Calculated properties

PBEsol on r2SCAN+rVV10 geometries predicts that a free-standing (001) film of 6 cation layers cut from α-PbO2-type (Pbcn) GeO2 (indexed on a 4.3 × 5.3 × 4.8 Å cell, 2×1 cell, with 5 H2O taken up on each face per 46 Å² cell) (remark: not checked against measurements) has a 0 K formation energy E_f relative to bulk rutile (P42/mnm) and H2O(g) of -107.9 meV per cation and an energy of the parent bulk crystal relative to bulk rutile (P42/mnm) of 98.0 meV per cation.